Calculated properties

Q: What does ωB97M-V/C-PCM//B3LYP-D4 give for F⁻-induced Si–Si bond scission in the silicon model cluster SiH(SiH3)2–SiH3 in water (3 extra explicit H2O, [etchant] = 1 M, direct route, no adduct) (remark: this method missed its lab check; the change with temperature is unreliable)?
A: The log10 k (Eyring, per bond, k in s⁻¹, 80 °C, 1 M etchant) is -5.4.

Task: estimate the optB88-vdW//r2SCAN+rVV10 result for the reaction [C4H9O3P]H* + RuCp2 → [C4H9O3P]Ru(C5H5)* + CpH (RuCp2 = bis(cyclopentadienyl)ruthenium) at a full inhibitor layer of butylphosphonic acid (bound by BuPO3H2 → PC4H10O3* + ½ H2; 5.4 per nm²), less one molecule per cell, on clean copper (111) surface (slab cell with a surface area of 1.48 nm²) (remark: not checked against measurements; the reference layer relaxed to a lower form).
Answer: reaction energy to the adsorbed products, relative to the separated reactants 1.74 eV and energy of the separated products relative to the separated reactants 3.23 eV

Task: estimate the scalar-relativistic r2SCAN result for a neutral K atom interacting with a neutral Te atom in vacuum (lowest-energy state found, with respect to the isolated atoms) (remark: not checked against measurements).
Answer: two-body interaction energy at 1.2 Å separation 84.13 eV, two-body interaction energy at 1.3 Å separation 57.62 eV, two-body interaction energy at 1.4 Å separation 39.39 eV, two-body interaction energy at 1.5 Å separation 27.13 eV, two-body interaction energy at 1.6 Å separation 18.86 eV and two-body interaction energy at 1.8 Å separation 8.992 eV

Q: What does HISS give for an O vacancy with added NH near the interface of amorphous HfO2 on amorphous In2O3 (2.0 Å into the a-HfO2 from interface 1) (remark: one site in one model; shallow levels aren't counted; the passivant doesn't stay bonded at the defect; includes a wider rearrangement of the stack)?
A: The thermodynamically stable charge state with E_F at the valence band maximum of amorphous In2O3 is 4 e and the q(E_F = E_CBM), a-In2O3 is 0.00 e.

Task: estimate the r2SCAN-D4//ωB97X-D3(BJ) result for the TaF2Cl + F⁺ + 2e⁻ channel in the electron ionization of gas-phase TaF3Cl (remark: not checked against measurements).
Answer: thermochemical threshold E_th(0 K) 23.50 eV

Q: What does HSE06 on r2SCAN geometries give for an In atom (with a share of the trapped electrons; neighbours O at 2.06, 2.21, 2.23, 2.31 and 2.33 Å; nearest metal In at 2.74 Å; 2.71 Å from the defect) at interstitial H (charge -1; as a hydroxyl; nearest metals Zn at 2.6 Å, In at 2.7 Å, In at 2.7 Å, Ga at 3.0 Å and Ga at 3.3 Å) in InGaZnO4 (amorphous, low density, 5.24 g/cm³) (remark: such values missed their lab check, which had only other elements; a learned potential made the glass; metals trap two of the electrons, and in HSE06 such forms are almost never as stable as charge +1; includes a lasting rearrangement of the glass)?
A: The C_Q (e²qQ/h) of ¹¹⁵In is 265 MHz and the EFG asymmetry parameter η is 0.15.

Q: What does r2SCAN + a Boltzmann size-effect model give for Al5Ni2Zr in I4/mmm (J ∥ [1-10] on (111), single crystal, Fuchs-Sondheimer-type diffuse surfaces with p = 0) (remark: not checked against measurements; its bulk resistivity comes from a calculation that missed its lab check)?
A: The resistivity at 295 K for a film thickness of 5 nm is 26.2 uOhm cm, the resistivity at 295 K for a film thickness of 10 nm is 18.8 uOhm cm and the resistivity at 295 K for a film thickness of 20 nm is 14.8 uOhm cm.

Task: estimate the ωB97M-V//r2SCAN+rVV10 result for HCl adsorbed on hydroxylated m-HfO2(-111), 2.3 terminal + 2.3 bridging OH nm⁻² (coverage 0.76 per nm², reacted: split into Cl (on Hf) and H (on O), 1 Cl-H bond opened) (remark: not checked against measurements; other products may be lower).
Answer: energy change on reactive adsorption of the gas-phase molecule (negative if exothermic) -1.65 eV

Q: What does HSE06 ΔSCF on r2SCAN+rVV10 geometries give for a Cl atom (bonded to Si; accepting an H bond from O; one of 2 alike) of intact adsorbed Si(nPr)Cl3 on a-Al2O3 functionalized with OH at 7.2 groups/nm² (adsorption density 0.90 nm⁻²) (remark: not checked against measurements; one small patch, and a learned potential made the glass; the surface is metastable, as it has a lower form; at best metastable, as a reacted form is lower; a bond of the surface opens)?
A: The core-level Cl 2p3/2 binding-energy shift (relative to Cl bonded to Si in gaseous Si(nPr)Cl3) is -2.64 eV.

Q: What does optB88-vdW//r2SCAN+rVV10 give for the reaction HfCp2Cl2 → Hf(C5H5)2Cl* + Cl* (HfCp2Cl2 = dichlorobis(cyclopentadienyl)hafnium) on hydroxylated monoclinic ZrO2 (-111) surface with a bridging OH density of 4.5 nm⁻² (slab cell with a surface area of 1.33 nm²) (remark: r2SCAN+rVV10 missed its lab check on barriers; includes a rearrangement of the surface)?
A: The energy barrier with respect to the adsorbed state is 0.15 eV.

Q: What does HSE06 on r2SCAN geometries give for an O atom (bonded to 2 In and 1 Zn; to 2 In and 2 Zn without the defect; 3.30 Å from the defect) at an O vacancy (charge +2; the missing O was bonded to 1 In, 1 Ga and 2 Zn; nearest metals Zn at 1.9 Å, In at 2.4 Å, Zn at 2.8 Å, Ga at 2.8 Å and Ga at 3.6 Å) in amorphous InGaZnO_x (In/Ga/Zn molar ratio 2/1/1) (remark: such values missed their lab check; a learned potential made the glass; includes a lasting rearrangement of the glass)?
A: The oxygen-17 quadrupolar coupling C_Q is 3.16 MHz.

Task: estimate the HSE06 result for a vacant La site (VLa) in hexagonal La2O3 (charge -2, spin 1/2, about Cs symmetry, nucleus: O with 4 La at 2.36 to 2.53 Å, 2.98 Å from the atom with the most spin) (remark: this charge is never the stable one; the state is in doubt).
Answer: ¹⁷O A_iso -3.79 MHz, anisotropic ¹⁷O hyperfine coupling constant b (A∥ = a + 2b) -4.90 MHz, quadrupolar coupling constant χ of oxygen-17 -1.12 MHz, EFG asymmetry parameter η 0.32, net unpaired spin inside the atomic Voronoi polyhedron 0.027 electrons and s contribution to the site's PAW-sphere spin magnetisation 0.001 electrons

Q: What does r²SCAN give for a Ga atom (bonded to 5 O at 1.85 to 2.03 Å) in amorphous In-Ga mixed oxide with a molar In-to-Ga ratio of 1:5 (pristine, quenched model 1) (remark: such values missed their lab check; a learned potential made the glass)?
A: The ⁷¹Ga C_Q is -17.8 MHz and the EFG asymmetry parameter η is 0.79.

Q: What does rev-vdW-DF2 give for SiH3N(C(CH3)(NCH(CH3)2))(CH(CH3)2)* → iPr-amd* + SiH3* on the Ni-terminated δ-Ni2Si(100) surface (axes b < a < c) (iPr-amd: N,N'-diisopropylacetamidinate) (remark: it probably has a faster way to split)?
A: The stretched N-Si bond length in the TS geometry (bond breaking) is 2.89 Å, the rigid-slab imaginary frequency at the first-order saddle point, given as a positive number is 140 1/cm, the total net Bader charge of the adsorbed species in the TS geometry is -0.43 e and the ΔZPE‡ (forward) is -0.01 eV.

Q: What does PBE0-D3(BJ)//ωB97X-D3(BJ) give for the protonolysis reaction SiCl(CH3)3(g) + HCl(g) → SiCl2(CH3)2(g) + CH4(g)?
A: The enthalpy change from reactants to products at 298 K is -99.1 kJ/mol.

Task: estimate the ωB97M-V//ωB97X-D3(BJ) result for the gas-phase dissociation Pd(PF3)⁻ → Pd + PF3⁻ (remark: not checked against measurements; unsure, as CCSD(T) disagrees).
Answer: dissociation energy (T = 0 K) 2.58 eV